1. HfBa4O6 (space group No. 167): DFT (PBEsol) net magnetization 0.0 Bohr magnetons per atom
2. K12Hg2AsTe5 (space group R-3m): HSE06 hybrid DFT theoretical smallest direct band-gap energy Eg,dir 1.29 eV
3. Al7Zn2Na2P9 (space group No. 44): LAK heat of formation -0.7 eV/atom
4. Zn3Se2S (space group Imm2), Li on Zn's site: the study of a defect in DD-RSH-CAM (in r²SCAN+rVV10's lattice) donor level below the CBM (DD-RSH-CAM) 3.01 eV, acceptor charge transition level (CTL) of the defect above EV in DD-RSH-CAM 0.31 eV, min(ET − EV, EC − ET) for the deepest defect level in DD-RSH-CAM 0.31 eV
5. TiCr2O5 (10-1) (space group No. 15): r2SCAN meta-GGA r2SCAN molecular adsorption energy of NH3 -1.62 eV
6. GaAl4N5 (space group R3m), (10-14) surface: r²SCAN+rVV10 (remark: may be polar) γ_surf 2.9 J m⁻²
7. TaOI2 (space group C2/m), (100) surface: r²SCAN+rVV10 E_vac − E_VBM 5.3 eV
8. Mo2WN3 (space group No. 123): r2SCAN meta-GGA heat of formation -0.5 eV/atom